Compound, Symmetry, System, Method, Remark, Residual resistivity of one spin channel alone (spin parallel to the starting moments) [μΩ cm], Residual resistivity of one spin channel alone (spin antiparallel to the starting moments) [μΩ cm]
Co65Mo35 in amorphous form, -, "melt-quenched, ferromagnetic initial moments, static lattice", LDA + Kubo-Greenwood on PBEsol geometries, the same calculation in PBEsol missed its lab check on glasses; a learned potential made the glass, 210, 210
ScSi, Cmcm, "randomly placed Si vacancies, 6.2 per 100 lattice sites, or 12% of the Si sites, begun with parallel moments, atoms at rest, averaged over directions", LDA + Kubo-Greenwood on PBEsol geometries, from only two cells; relaxed without spin, 240, 240